First-principles data

According to r2SCAN+U, at the ground state's structure, BaAl2O(BO3)2 [R32] has an estimated energy of the trivalent cerium 5d state below the bottom of the conduction band of 1.42 eV. At the DFT-r2SCAN level, Sc2SiSe [Cmcm] shows a total magnetic moment per atom of 0.00 μB/atom. At the DFT-r2SCAN level, interstitial H in Li5As4 [C2/m] shows a binding energy of a single interstitial H atom of -0.48 eV, a partial atomic volume of a single added H atom of 5.3 Å3 and a net spin moment change of the simulation cell after inserting one hydrogen atom of 0.00 μ_B. At the r2SCAN+rVV10 level, a (100)-oriented ZrNbTe4 surface [C2/m] shows a work function Φ of 4.83 eV. At the DFT-r2SCAN level, Hf5Zn3 [P4/mmm] shows a ΔH_f of -0.21 eV per atom. According to r2SCAN+rVV10, Ca2GaSnN [P2_1/m] has a ΔH_f of -0.81 eV per atom. According to r2SCAN+rVV10, RuGa3 [P4_2/mnm] has a shear modulus G of 72 GPa and a Young modulus of 182 GPa. According to the study of a defect (r2SCAN+rVV10, against HSE06's band edges), Si_Sb in ordered ZnSnSb1.5As0.5 [C2] has a defect formation energy (DFE) with E_F at the center of the band gap, under defect-favoring growth conditions of 0.65 eV and a mid-gap defect formation energy minimised over sites and allowed chemical potentials of 0.65 eV.